* Si (space group Fd-3m), O interstitial at the 90° Shockley partial dislocation, Burgers vector 1/6⟨112⟩, line along ⟨110⟩, glide plane (111), core structure: glide set, with the single-period reconstruction, one defect per 15.4 Å of line: HSE06 on r2SCAN geometries (remark: the same calculation in r2SCAN missed its lab check) binding energy to the dislocation (positive if they attract, Fermi level 0.1 eV above the valence band) 0.93 eV, binding energy to the dislocation (positive if they attract, Fermi level 0.98 eV above the valence band) 0.93 eV